GeSb₂Se₂Te₂, neutral antimony on the germanium site (Sb_{Ge}) in a sheet, 28-atom cell
functional: rVV10
remark: doubtful
WF: 5.17 eV

TaNbVN3 (P3m1), O substituting for N (next to 3 Nb and 3 V), 8.33% O
functional: GGA-PBE
cell length a: 2.903 angstrom
c lattice constant: 8.444 angstrom
average distance from the dopant site to its 6 nearest neighbors: 2.196 angstrom
relative change in mean atomic volume: 0.267 %